Calculated properties

r²SCAN+rVV10 gives ZrBrCl (P6₃mc) an energy per unit area required to peel a layer from the bulk of 16.9 meV Å⁻².
r²SCAN+U gives Ac₂NiReO₆ (P2₁/c) a maximum local magnetic moment of 1.64 Bohr magnetons, a magnetic polarization J of 0.00 T and an energy of the lowest non-ferromagnetic order relative to the ferromagnetic state of -181 meV per magnetic atom.
r²SCAN+D4 predicts that CdB2O3F2 (P31m) has a ΔHf of -2.5 eV atom⁻¹.
DFT (PBE) gives MnW₂O₇ (R3̄) a net magnetization of 0.0 μB per atom.
DFT (r2SCAN) gives TiIrP (P6₃mc) a net magnetization of 0.0 μB per atom.
hybrid DFT (HSE06) predicts that NiFe₂SnS₆ (P3̄m1) has a computed bandgap energy of 1.1 eV.
DFT (r2SCAN) gives CaLaIr₄ (R3̄m) a ΔHf of -0.7 eV atom⁻¹.
DFT (PBE) predicts that Ba₇Se₂Cl₁₀ (C2/m) has a ΔHf of -2.5 eV atom⁻¹.
DFT (PBEsol) predicts that PbBeF₆ (R3̄) has a net magnetization of 0.0 μB per atom.
DFT (PBE) gives La₃EuSb₂Te₃ (P6₃/mcm) a ΔHf of -1.4 eV atom⁻¹.
r²SCAN+D4 predicts that Sb2(NH3)NH3Cl10 (P1) has an average volume per atom of 21 Å3/atom.
DFT (r2SCAN) gives (H₃O)BeAsO₄ (P1) a theoretical density of 2.92 g/cc, a formation energy with respect to competing phases of 41 meV atom⁻¹ and an E_coh of 4.28 eV atom⁻¹.
DFT (r2SCAN) gives BaZn(CO₃)F₂ (P6₃/m) a net magnetization of 0.0 μB per atom.
r²SCAN+rVV10 predicts that Cs2Rb5K2Br9 (Amm2) has a computed bandgap energy of 4.1 eV.
DFT (r2SCAN) predicts that Na4PuO5 (I4/m) has a maximum local magnetic moment of 1.98 Bohr magnetons, a magnetic polarization J of 0.18 T and an energy of the lowest non-ferromagnetic order relative to the ferromagnetic state of 4 meV per magnetic atom.
r²SCAN+rVV10 predicts that Si₂H₆S (Pnn2) has a theoretical density of 1.30 g/cc, a formation energy with respect to competing phases of 0 meV atom⁻¹ and an E_coh of 3.10 eV atom⁻¹.
DFT (PBE) predicts that Hf3Au (Pm-3n) has a theoretical density of 14.84 g/cc, a formation energy with respect to competing phases of 53 meV atom⁻¹, an E_coh of 5.85 eV atom⁻¹ and a N(EF) of 0.90 per eV per atom.
DFT (PBE) predicts that NaThAu2Ge2 (P-3m1) has a net magnetization of 0.0 μB per atom.
DFT (r2SCAN) gives ScMnNi₂Sb₂ (I4̄2d) a net magnetization of 0.7 μB per atom.
hybrid DFT (HSE06) gives ordered Hg₀.₅Cd₀.₅PS₃ (P3̄1c) a computed bandgap energy of 2.3 eV.
DFT (r2SCAN) gives LuHfNbO₆ (Cc) a net magnetization of 0.0 μB per atom.
r²SCAN+U gives In3PO4 (R3) a net magnetization of 0.0 μB per atom.
r²SCAN+U gives Fe3VO4(OH)4 (Cm) a theoretical density of 3.89 g/cc and a formation energy with respect to competing phases of 46 meV atom⁻¹.
DFT (r2SCAN) predicts that RbWSbO6 (Ima2) has a computed bandgap energy of 3.4 eV.